DFT results

At the r2SCAN+D4 level, triclinic W26S53 [P1] shows a shear modulus of 32 GPa and a Young's modulus of 79 GPa.

At the DFT (r2SCAN) level, orthorhombic CdTiN2 [Pna2_1] shows a shear modulus of 47 GPa and a Young's modulus of 128 GPa.

According to DFT (r2SCAN), trigonal MnGaPo2 [P-3m1] has a shear modulus of 8 GPa and a Young's modulus of 21 GPa.

According to DFT (r2SCAN), FeNi3Al4 [Im-3m] has a shear modulus of 96 GPa and a Young's modulus of 241 GPa.

At the DFT (r2SCAN) level, Na2Li2Mn2P2S [I4mm] shows a shear modulus of 34 GPa and a Young's modulus of 82 GPa.

According to DFT (r2SCAN), orthorhombic MnCo2Al8 [Cmmm] has a shear modulus of 56 GPa and a Young's modulus of 141 GPa.

At the DFT (r2SCAN) level, tetragonal ScFe4Be8 [I4/mmm] shows a shear modulus of 101 GPa and a Young's modulus of 240 GPa.

At the r2SCAN+U level, orthorhombic Fe2RuO6 [Pbcn] shows a shear modulus of 86 GPa and a Young's modulus of 226 GPa.

According to r2SCAN+rVV10, orthorhombic Nb2VS4 [Pmma] has a shear modulus of 81 GPa and a Young's modulus of 195 GPa.

According to DFT (r2SCAN), orthorhombic Cr2Mn4GeSiC2 [Amm2] has a shear modulus of 91 GPa and a Young's modulus of 223 GPa.

According to DFT (r2SCAN), hexagonal ScFeSi [P-62m] has a shear modulus of 77 GPa and a Young's modulus of 189 GPa.

At the DFT (r2SCAN) level, BeMnF6 [Cc] shows a shear modulus of 29 GPa and a Young's modulus of 60 GPa.

According to DFT (PBEsol), tetragonal MgTi2VN4 [I-4m2] has a shear modulus of 202 GPa and a Young's modulus of 484 GPa.

According to r2SCAN+rVV10, monoclinic HgReCl6 [C2] has a shear modulus of 7 GPa and a Young's modulus of 17 GPa.

According to r2SCAN+rVV10, In2TeSe2 [I41md] has a shear modulus of 12 GPa and a Young's modulus of 29 GPa.

According to DFT (r2SCAN), trigonal Mn4Fe3Se8 [P-3m1] has a shear modulus of 35 GPa and a Young's modulus of 89 GPa.

According to DFT (r2SCAN), tetragonal FeRuPd2Al4 [P4/mmm] has a shear modulus of 92 GPa and a Young's modulus of 235 GPa.

According to DFT (r2SCAN), orthorhombic Mn3Pd4In [Pmma] has a shear modulus of 55 GPa and a Young's modulus of 146 GPa.

At the DFT (r2SCAN) level, hexagonal CoNi [P-6m2] shows a shear modulus of 101 GPa and a Young's modulus of 263 GPa. Experimentally, CoNi (fcc, Fm-3m) has a shear modulus of 69.6 GPa and a Young's modulus of 183.4 GPa (tensile test).

According to DFT (r2SCAN), orthorhombic SrCaRu4As4 [Cmmm] has a shear modulus of 47.6 GPa and a Young's modulus of 119 GPa.

At the DFT (r2SCAN) level, trigonal Ni2Cu3 [P-3m1] shows a shear modulus of 74 GPa and a Young's modulus of 195 GPa.

According to r2SCAN+U, tetragonal AgFeSiO4 [I-4] has a shear modulus of 23 GPa and a Young's modulus of 62 GPa.

According to DFT (r2SCAN), tetragonal FeN [P4_2/mmc] has a shear modulus of 52 GPa and a Young's modulus of 143 GPa.

According to DFT (r2SCAN), Li2BeCl4 [Fddd] has a shear modulus of 4 GPa and a Young's modulus of 11 GPa.

According to DFT (r2SCAN), Fe13Zr2O20 [I-4] has a shear modulus of 56 GPa and a Young's modulus of 152 GPa.

According to DFT (r2SCAN), Ca2PdTe [Cmcm] has a shear modulus of 20 GPa and a Young's modulus of 50 GPa.

At the r2SCAN+rVV10 level, orthorhombic TeS2 [P2_12_12] shows a shear modulus of 10 GPa and a Young's modulus of 25 GPa.

At the r2SCAN+U level, orthorhombic Al2WO6 [Pbcn] shows a shear modulus of 60 GPa and a Young's modulus of 162 GPa.

At the r2SCAN+rVV10 level, orthorhombic BaYAuTe3 [Cmcm] shows a shear modulus of 19 GPa and a Young's modulus of 50 GPa.

According to DFT (r2SCAN), AgPb2O4 [R-3m] has a shear modulus of 31 GPa and a Young's modulus of 83 GPa.

According to r2SCAN+U, FeRhO3 [P63/mmc] has a shear modulus of 83 GPa and a Young's modulus of 221 GPa.

At the r2SCAN+U level, monoclinic GaMo2O6 [Pc] shows a shear modulus of 106 GPa and a Young's modulus of 277 GPa.